Relaxed structures from a DFT study of Ti on Mg's site next to a vacancy of Mg in MgO (Fm-3m)

They can include metastable forms, forms that only their symmetry keeps from distorting, and reference structures, such as a clean host or a free molecule. Many lattices were held, and may come from another functional. Learned potentials proposed many of the starting structures, and made any amorphous part.

A supercell with the defect (78 Mg, 80 O and 1 Ti atoms, charge +1, net moment 1 μB), relaxed in HSE06:
159
Lattice="4.2038 8.4076 -8.4076 8.4076 8.4076 4.2038 8.4076 -8.4076 4.2038" pbc="T T T"
Mg 4.202 6.308 -6.28
O 6.316 6.307 -6.292
Mg 6.297 8.398 -6.315
O 8.413 2.101 -4.206
Mg 10.514 2.094 -4.209
Mg 4.206 4.203 -4.2
O 6.309 4.203 -4.199
Mg 8.41 4.198 -4.215
O 10.51 4.202 -4.207
Mg 12.61 4.201 -4.2
O 4.202 6.308 -4.191
Mg 6.302 6.305 -4.21
O 8.412 6.32 -4.205
Mg 10.514 6.3 -4.213
O 12.607 6.303 -4.203
O 6.316 8.41 -4.196
Mg 8.407 8.416 -4.239
O 10.502 8.413 -4.205
Mg 12.61 8.395 -4.196
O 8.411 10.502 -4.202
Mg 10.513 10.527 -4.211
O 10.513 12.611 -4.21
Mg 12.61 12.669 -4.161
O 12.61 14.704 -4.086
Mg 8.409 6.299 -2.16
Mg 6.317 0.007 -2.099
O 8.414 0.012 -2.098
Mg 10.515 -0.008 -2.103
O 12.609 0.009 -2.085
O 2.099 2.092 -2.112
Mg 4.205 2.098 -2.097
O 6.315 2.11 -2.097
Mg 8.413 2.105 -2.108
O 10.505 2.106 -2.098
Mg 12.608 2.091 -2.107
O 14.708 2.094 -2.106
O 4.205 4.201 -2.1
Mg 6.302 4.209 -2.107
O 8.411 4.218 -2.099
Mg 10.516 4.206 -2.108
O 12.607 4.199 -2.101
Mg 14.707 4.196 -2.105
O 16.793 4.189 -2.108
O 6.308 6.316 -2.097
O 10.509 6.315 -2.1
Mg 12.611 6.301 -2.1
O 14.705 6.309 -2.108
Mg 16.781 6.305 -2.097
Mg 10.524 8.406 -2.132
O 12.598 8.414 -2.092
Mg 14.71 8.415 -2.102
Mg 8.41 10.522 -2.12
O 10.507 10.501 -2.096
Mg 12.612 10.517 -2.101
O 14.709 10.512 -2.106
Mg 10.51 12.625 -2.104
O 12.608 12.596 -2.077
Mg 14.714 12.622 -2.102
O 8.41 8.421 -2.021
Mg 18.973 6.299 -0.057
O 8.408 6.442 -0.108
Mg 6.309 -2.099 0
O 8.406 -2.101 0.001
Mg 10.508 -2.1 0.001
O 2.084 -0.005 -0.018
Mg 4.206 -0.007 -0.004
O 6.314 0.009 0.002
Mg 8.41 -0.013 -0.01
O 10.505 0.008 0.013
Mg 12.606 0.006 -0.001
Mg 2.094 2.092 -0.005
O 4.206 2.102 -0.001
Mg 6.308 2.112 0.003
O 8.409 2.13 0.034
Mg 10.508 2.112 0.004
O 12.606 2.106 0.008
Mg 14.711 2.104 -0.006
Mg 4.19 4.202 -0.002
O 6.328 4.221 0.004
Mg 8.409 4.231 -0.033
O 10.488 4.221 0.005
Mg 12.622 4.203 -0.001
O 14.715 4.2 0
Mg 16.814 4.214 -0.003
Mg 6.283 6.272 0.049
Mg 10.532 6.272 0.05
O 12.621 6.319 -0.015
Mg 14.721 6.305 0
O 16.805 6.307 0.008
O 10.394 8.398 0.003
Mg 12.656 8.405 0.005
O 14.723 8.413 -0.002
Mg 16.819 8.4 0
O 18.935 8.403 -0.016
Mg 10.527 10.535 0.004
O 12.602 10.491 0.003
Mg 14.721 10.513 0
Ti 8.408 8.319 0.088
O 8.407 8.504 1.947
Mg 6.299 -4.202 2.102
O 8.406 -4.209 2.089
Mg 10.514 -4.203 2.103
Mg 4.193 -2.103 2.086
O 6.306 -2.104 2.103
Mg 8.406 -2.109 2.101
O 10.506 -2.104 2.101
Mg 12.612 -2.105 2.102
O 4.206 0.009 2.093
Mg 6.296 -0.013 2.094
O 8.403 -0.025 2.105
Mg 10.513 -0.013 2.101
O 12.617 0.008 2.118
Mg 14.698 -0.003 2.074
Mg 8.406 1.98 2.112
Mg 4.197 2.107 2.094
O 6.332 2.125 2.1
O 10.482 2.125 2.104
Mg 12.612 2.11 2.102
O 14.722 2.088 2.11
O 8.407 4.214 2.091
O 12.635 4.19 2.101
Mg 14.719 4.203 2.099
O 16.817 4.191 2.11
Mg 6.262 4.263 2.107
Mg 10.551 4.264 2.109
O 6.175 6.302 2.085
O 10.641 6.303 2.087
Mg 12.648 6.307 2.11
O 14.723 6.308 2.103
Mg 16.826 6.309 2.09
O 18.905 6.306 2.119
Mg 10.527 8.348 2.137
O 12.621 8.419 2.089
Mg 10.452 6.299 4.147
O 8.405 -6.324 4.191
O 10.501 -4.208 4.198
Mg 10.5 -2.107 4.2
O 12.599 -2.089 4.187
O 10.492 0.006 4.2
Mg 12.565 -0.001 4.207
O 14.829 -0.009 4.206
O 16.816 2.007 4.186
O 8.403 2.117 4.183
Mg 10.501 2.119 4.202
O 12.619 2.089 4.199
Mg 14.697 2.127 4.207
O 10.505 4.204 4.196
Mg 12.61 4.216 4.205
O 14.729 4.194 4.204
Mg 16.816 4.232 4.197
O 18.905 4.194 4.208
O 12.629 6.307 4.211
Mg 8.406 8.339 4.203
Mg 14.697 -0.06 6.34
O 12.605 0.012 6.288
Mg 12.612 2.101 6.305
O 14.716 2.092 6.293
Mg 16.814 2.145 6.323
O 12.613 4.2 6.302
